According to BEEF-vdW, an In_{Cd} center (next to 4 Te) in ordered Cd₀.₆Hg₀.₄Se₀.₄Te₀.₆ (space group Cm, #8) (1 in every 9 substituted) has a calculated gap between filled and empty levels of 0.000 eV.

At the r2SCAN+D3(BJ)+SOC level, the (110) surface of V5Sb4 (space group I4/m) (13.8 Å film) shows a density of states within about 0.2 eV of the Fermi level of 0.692 states/eV per atom.

According to HSE, Pb substituting for Nb in fergusonite LaNbO4 (space group C2/c) (1 in 4) (remark: doubtful: it includes the strain energy of another functional's geometry) has a substitution energy of 10.21 eV.

At the r²SCAN level, ordered Cd₀.₈Zn₀.₂S₀.₈Se₀.₂ (space group R3m, #160) shows a formation energy of -0.83 eV/atom.

At the r²SCAN level, a V_{Sb}× center (next to 1 Al and 3 Ga) in gallium aluminum antimonide Ga₂AlSb₃ (space group Cm, #8) (36 atoms per supercell) shows a mean outward shift of the defect site's first shell of neighbours of -0.205 Å and a largest shift of a host atom of 0.597 Å.

According to r²SCAN, the (110) HgGeSb₂ surface (space group I4̄2d, #122) (4.5 Å thin film) has an ionization potential of 4.99 eV.

According to GGA-PBEsol, the (110) facet of Ir₃Co₄Pt intermetallic (space group P4mm, #99) (5.6 Å thin film) has a work function of 5.31 eV.

At the r²SCAN level, a Na_{Al} center in Pt₂CuAl intermetallic (space group P4/mmm, #123) (1 in every 8 substituted) shows a substitution energy of 2.33 eV.

According to GGA-PBEsol, a Hg_{Al} center in LaZn₂Al₂ intermetallic (space group I4/mmm, #139) (1 in every 10 substituted) has a density of states within about 0.4 eV of the Fermi level of 0.362 states/eV per atom.

At the rVV10 level, a neutral Ga vacancy in GaI2 (space group C2/m) (24-atom cell) (remark: doubtful) shows a net spin moment of the cell of 0.486 μB and a largest spin moment on one atom of 0.061 μB.

According to GGA-PBEsol, an Ag_{In} center in ZrIn₆ intermetallic (space group Fm3̄m, #225) (1 in every 24 substituted) has a density of states within about 0.4 eV of the Fermi level of 0.501 states/eV per atom.

At the vdW-DF-C09 level, Ni substituting for Mg in zinc-blende MgSe (space group F-43m) (1 in 27) shows a net spin moment of the cell of 2 μB and a largest spin moment on one atom of 1.364 μB.

According to sX-LDA, HgAl₄Sb₄Te (space group Cm, #8) has a calculated band gap of 1.16 eV.

According to GGA-PBEsol, a V_{W}× center in HfWCr₄ intermetallic (space group F4̄3m, #216) (24 atoms per supercell) has a density of states within about 0.4 eV of the Fermi level of 0.923 states/eV per atom.

At the r²SCAN level, Ga₄AsP₂Bi (space group P4̄2m, #111) shows a volume of 23.4 Å³/atom.

At the optPBE-vdW level, a Pd_{Bi} center (site 2 of 2) in strontium bismuth oxide SrBi₂O₄ (space group C2/m, #12) (1 in every 8 substituted) (remark: doubtful: it includes the strain energy of another functional's geometry) shows a substitution energy of 2.71 eV.